First-principles data

We ran ωB97M-V//ωB97X-D3(BJ) on dissociative electron attachment to gas-phase C2H3Cl giving CHClCH⁻ (a weakly bound complex of fragments) + H (parent molecule: chloroethylene) (remark: not checked against measurements) and found that its 0 K thermochemical threshold energy is 1.57 eV.

When the gas-phase dissociative ionization e⁻ + BCl2(acac) → BCl2⁺ + acac + 2 e⁻ (acac: acetylacetonato) is calculated with ωB97M-V//ωB97X-D3(BJ) (remark: not checked against measurements), the 0 K thermochemical threshold energy is 13.04 eV.

When the gas-phase ion-pair formation e⁻ + Hf(NMe2)2(OH)2 → Hf(NMe2)(OH)2⁺ + NMe2⁻ + e⁻ is calculated with PBE0-D3(BJ)//ωB97X-D3(BJ) (remark: not checked against measurements), the 0 K thermochemical threshold energy is 9.37 eV.

We ran CCSD(T)//ωB97X-D3(BJ) on the reaction OsO3(g) + e⁻ → OsO2(g) + O⁻(g) (remark: not checked against measurements; some of this molecule's thresholds have a large triples correction) and found that its 0 K thermochemical threshold energy is 4.81 eV.